{"formula": "Ta₄CN₃", "sg": "Fdd2, No. 43", "xc": "DFT (r2SCAN)", "volume [Å³/atom]": 10.9}
{"formula": "In₂NiY", "sg": "Cmcm, No. 63", "case": "(135) facet", "xc": "DFT (r2SCAN)", "adsorption energy of whole CH4 in r2SCAN [eV]": -0.29}
{"formula": "Nb₄HfSi₂Sb", "sg": "I4/mcm, No. 140", "xc": "DFT (r2SCAN)", "bulk modulus [GPa]": 179}
{"formula": "Tl₃SbSe₄", "sg": "I-43m, No. 217", "xc": "r2SCAN+rVV10", "density [g/cm³]": 7.17, "cohesive energy [eV/atom]": 2.93}
{"formula": "Na2O", "sg": "Fm-3m", "xc": "DFT (r2SCAN)", "magnetic moment [μB/atom]": 0.00}
{"formula": "Ag₉Ru₁₀Zr₅MgSc₁₀", "sg": "I4, No. 79", "xc": "DFT (r2SCAN)", "bulk modulus [GPa]": 129}
{"formula": "Ni₂Y₃", "sg": "C2/m, No. 12", "xc": "DFT (r2SCAN)", "formation energy [eV/atom]": -0.30}
{"formula": "Zn₄OsRu₃Ni₂₄", "sg": "Cmmm, No. 65", "xc": "DFT (r2SCAN)", "volume [Å³/atom]": 11.1}